Si₃As₃N in P6₃/m
functional: GGA-PBEsol
remark: doubtful: the gap is so narrow that the bands may be inverted
average electron effective mass: 0.29 m_e

Mg2SnPbO4 in I4mm
functional: PBE+D3(BJ)
average electron effective mass: 0.53 m_e

ordered SnS₀.₅Se₀.₅ in P2₁/m, two-dimensional crystal, thickness of 2 layers
functional: DFT-LDA
average electron effective mass: 0.16 m_e

ZnCdSn2O6 in Cm
functional: PBE+D3
average electron effective mass: 0.16 m_e

Al₂AgCuSe₄ in I4̄
functional: PBE+D3(BJ)
average electron effective mass: 0.13 m_e

Al₃Sc₂YN₆ in P2/m
functional: GGA-PBEsol
average electron effective mass: 0.26 m_e

half-Heusler BiCoZr
functional: GGA-PBEsol
average electron effective mass: 1.61 m_e

Sn₃SrBa₂O₉ in P3̄m1
functional: AM05
average electron effective mass: 0.15 m_e

Au₂K₆Si₅Ge₃ in Pm
functional: GGA-PBEsol
average electron effective mass: 0.67 m_e

AlScIn₄N₆ in Cm
functional: GGA-PBE
average electron effective mass: 0.15 m_e

ordered GaTe₀.₅S₀.₅ in R3m
functional: PBEsol+D3
average electron effective mass: 0.20 m_e

Zn₃Na₂Te₄ in P4̄3m
functional: WC
average electron effective mass: 0.09 m_e

Y₃Na₃Se₂S₄ in P1̄
functional: GGA-PBEsol
remark: doubtful
average electron effective mass: 0.51 m_e

BiSbTe3 in R3m, sheet, 3 layers
functional: PBE+D3(BJ)
average electron effective mass: 0.09 m_e

Sn₂ZrS₆ in C2/m, two-dimensional crystal, 1L
functional: DFT-LDA
average electron effective mass: 0.56 m_e

MoSeTe in R3m
functional: DFT-LDA
average electron effective mass: 0.49 m_e

NaLiTaNbO6 in R3
functional: GGA-PBEsol
average electron effective mass: 1.23 m_e

GaAlCdS₄ in C2
functional: mBJ
average electron effective mass: 0.31 m_e

ordered ZnTe₀.₇₅Se₀.₂₅ in P4̄3m
functional: PBE+D3(BJ)
average electron effective mass: 0.09 m_e

LuSiGeNbO₈ in I4̄m2
functional: WC
average electron effective mass: 2.39 m_e

Sc2PdPtSb2 in P-4m2
functional: GGA-PBEsol
remark: doubtful: the gap is so narrow that the bands may be inverted
average electron effective mass: 0.83 m_e

ZnSiN₂ in P3m1
functional: GGA-PBE
average electron effective mass: 0.24 m_e

P-AuBr, two-dimensional crystal, thickness of 4 layers
functional: rev-vdW-DF2
average electron effective mass: 0.61 m_e

LiNbO3 in C2/m
functional: GGA-PBEsol
remark: doubtful
average electron effective mass: 1.40 m_e